At the PBEsol level, a film, in (110) orientation, of indium monoantimonide (about 9 Å thick, with N for the outermost Sb) shows a mean distance to the nearest neighbour of 2.370 Å, a height between the outermost atoms of 5.316 Å and a distance from a replaced site to the nearest atom of the rest of the film of 2.110 Å.
According to PBEsol, the Sb(Cr)[0] defect in CuAl2-type chromium diantimonide (24-atom cell) has a density of states within about 0.4 eV of the Fermi level of 0.678 states/eV per atom, a spin polarisation near the Fermi level of 15.88 %, a net spin moment of the cell of 11.98 μB and a largest spin moment on one atom of 2.216 μB.